Calculated properties

| Crystal | Symmetry | Case | Method | Result | experiment |
|---|---|---|---|---|---|
| anatase-type ZrO₂ | - | (110) face, 5.6 Å film | HSE06@PBE | ionization energy 7.92 eV | - |
| K₂PbSiTe₄ | C2/m, No. 12 | (010) face, 6.3 Å film | DFT-PBE | surface energy per unit area 0.11 J m-2 | - |
| TiTaAl₄ | Amm2, No. 38 | - | DFT-PBEsol | lattice parameter along the a axis 3.970 angstrom; length of lattice vector b 3.901 angstrom; cell parameter along the c axis 12.14 angstrom; crystal density 5.947 g/cm3; mean nearest-neighbor separation 2.708 angstrom; shortest interatomic contact 2.695 angstrom | - |
| PtPdSi2 | Pmc21 | - | DFT-PBEsol | density of states N(E) averaged over approximately EF ± 0.2 eV 0.239 states/eV per atom | - |
| cubic SrF₂ | - | (111) face, 10.2 Å film | PW91 | ionization energy 7.73 eV | SrF2 (Fm-3m): ionisation energy 10.96 eV (printed as work function, Fermi energy plus half the gap) |
| Al₃PAsSb | Imm2, No. 44 | (010) face, 4.1 Å film | DFT-PBE | ionization energy 5.02 eV | - |
| InAs | Pa-3 | (001) surface, 3.7 Å film | DFT-r2SCAN | ionization energy 5.54 eV | InAs (F-43m): ionisation energy 5.42 eV |
| CsHgBr₃ | P6₃/mmc, No. 194 | - | DFT-PBEsol | crystal density 5.501 g/cm3; mean nearest-neighbor separation 3.017 angstrom; lattice parameter along the a axis 7.641 angstrom; cell parameter along the c axis 6.844 angstrom; mean Hg–neighbor distance (6 nearest neighbors) 2.816 angstrom | - |